GaAlAsSb (P3m1) / PET-MAD-S 1.6 (machine-learned potential) (remark: without LO-TO splitting) / highest phonon wavenumber at q = 0 (without LO–TO splitting) 364 cm-1
ZrSnBr8 (P2) / rVV10 (remark: without LO-TO splitting) / highest phonon wavenumber at q = 0 (without LO–TO splitting) 268 cm-1
AgHg2GaTe4 (I-42m), (001) in-plane biaxial strain of +2.4% / r²SCAN (remark: without LO-TO splitting) / highest phonon wavenumber at q = 0 (without LO–TO splitting) 191 cm-1
InGa2AlN2Sb2 (Pm) / PET-MAD-S 1.6 (machine-learned potential) (remark: without LO-TO splitting) / highest phonon wavenumber at q = 0 (without LO–TO splitting) 790 cm-1
Ag3Ge (Pm-3m) / GGA-PBEsol (remark: without LO-TO splitting) / highest phonon wavenumber at q = 0 (without LO–TO splitting) 162 cm-1
rutile SnO2 (P42/mnm), -0.8% uniaxial strain along [110] / AM05 (remark: without LO-TO splitting) / highest phonon wavenumber at q = 0 (without LO–TO splitting) 737 cm-1 [lab value: unstrained SnO2 (rutile, P42/mnm): highest zone-centre phonon 776 cm⁻¹ (single crystal, B2g, Raman)]
Rh7Sn (Fm-3m) / GFN1-xTB (tight binding) (remark: without LO-TO splitting) / highest phonon wavenumber at q = 0 (without LO–TO splitting) 248 cm-1
Ga5Al3Sb4As4 (Amm2), under uniaxial strain of -1.5% in the [100] direction / PET-OMat-S (machine-learned potential) (remark: without LO-TO splitting) / highest phonon wavenumber at q = 0 (without LO–TO splitting) 335 cm-1
Cs2SeSO5 (P1) / MACE-MPA-0 (machine-learned potential) (remark: without LO-TO splitting) / highest phonon wavenumber at q = 0 (without LO–TO splitting) 1012 cm-1
AlSBr (Pmn21) / HSE06+D3 (remark: without LO-TO splitting) / highest phonon wavenumber at q = 0 (without LO–TO splitting) 485 cm-1
RbNaCa2P2 (P4mm) / GGA-PBEsol (remark: without LO-TO splitting) / highest phonon wavenumber at q = 0 (without LO–TO splitting) 263 cm-1
Rh2In2Sn (P-3m1), (0001) in-plane biaxial strain of +3% / SevenNet-l3i5 (machine-learned potential) (remark: without LO-TO splitting) / highest phonon wavenumber at q = 0 (without LO–TO splitting) 186 cm-1
PbCd3Se3Te (Pmm2) / r²SCAN (remark: without LO-TO splitting) / highest phonon wavenumber at q = 0 (without LO–TO splitting) 177 cm-1
Ca2BiBr (R-3m), under uniaxial strain of +2% in the [0001] direction / LDA (remark: without LO-TO splitting) / highest phonon wavenumber at q = 0 (without LO–TO splitting) 212 cm-1
ZnAl2Se4 (I-42m), (110) in-plane biaxial strain of +1% / GGA-PBEsol (remark: without LO-TO splitting) / highest phonon wavenumber at q = 0 (without LO–TO splitting) 400 cm-1
Lu2Mn3NiSn4 (C222), on the lattice of Lu2Mn3NiGe4 / MACE-MPA-0 (machine-learned potential) (remark: without LO-TO splitting) / highest phonon wavenumber at q = 0 (without LO–TO splitting) 359 cm-1
Ag3CuS2 (R-3m) / LDA (remark: without LO-TO splitting) / highest phonon wavenumber at q = 0 (without LO–TO splitting) 458 cm-1
InAl3N2P2 (P3m1), using the GaAl3N2P2 cell parameters / MACE-MPA-0 (machine-learned potential) (remark: without LO-TO splitting) / highest phonon wavenumber at q = 0 (without LO–TO splitting) 711 cm-1
MnCo2Ge (Fm-3m), external pressure of 10 GPa / GGA-PBEsol (remark: without LO-TO splitting) / highest phonon wavenumber at q = 0 (without LO–TO splitting) 299 cm-1
NiGeN2 (P63/mmc) / r²SCAN (remark: without LO-TO splitting) / highest phonon wavenumber at q = 0 (without LO–TO splitting) 718 cm-1
In2AsSb (R3m) / PET-MAD-S 1.6 (machine-learned potential) (remark: without LO-TO splitting) / highest phonon wavenumber at q = 0 (without LO–TO splitting) 214 cm-1
β-Sn, ε_biax = +2% in the (110) plane, all other strains zero / GFN1-xTB (tight binding) (remark: without LO-TO splitting) / highest phonon wavenumber at q = 0 (without LO–TO splitting) 197 cm-1 [lab value: Sn (β-Sn, I41/amd): highest zone-centre phonon 126.6 cm⁻¹ (Γ5 mode, zero-pressure value of fit to pressure data, Raman spectroscopy)]
InAl3P4 (Pmm2), using the InAl3As4 cell parameters / r²SCAN (remark: without LO-TO splitting) / highest phonon wavenumber at q = 0 (without LO–TO splitting) 388 cm-1
InGa2NAs2 (Imm2), +2.25% shear, axes [100] and [001] / r²SCAN (remark: without LO-TO splitting) / highest phonon wavenumber at q = 0 (without LO–TO splitting) 444 cm-1
MgCdZn4Se2Te4 (C222) / r²SCAN (remark: without LO-TO splitting) / highest phonon wavenumber at q = 0 (without LO–TO splitting) 288 cm-1
ScMoSnN (P-3m1) / GGA-PBEsol (remark: without LO-TO splitting) / highest phonon wavenumber at q = 0 (without LO–TO splitting) 493 cm-1
Zn2Ge2P3Sb (C2), -3.6% [010] uniaxial strain, lateral dimensions fixed / HSE (remark: without LO-TO splitting) / highest phonon wavenumber at q = 0 (without LO–TO splitting) 398 cm-1
CuAgHgSnSe2Te2 (C2) / GGA-PBEsol (remark: without LO-TO splitting) / highest phonon wavenumber at q = 0 (without LO–TO splitting) 201 cm-1
NbNi4Ga (C2/m), +1% biaxial strain in the (010) plane / r²SCAN (remark: without LO-TO splitting) / highest phonon wavenumber at q = 0 (without LO–TO splitting) 298 cm-1
KLa2NbO6 (C2/m), ε_biax = +2% in the (001) plane, all other strains zero / GGA-PBEsol (remark: without LO-TO splitting) / highest phonon wavenumber at q = 0 (without LO–TO splitting) 770 cm-1
Pb6SSe5 (C2/m) / GGA-PBEsol (remark: without LO-TO splitting) / highest phonon wavenumber at q = 0 (without LO–TO splitting) 167 cm-1
Y2ScInN4 (P4/mmm), (001) in-plane biaxial strain of -1.5% / BEEF-vdW (remark: without LO-TO splitting) / highest phonon wavenumber at q = 0 (without LO–TO splitting) 475 cm-1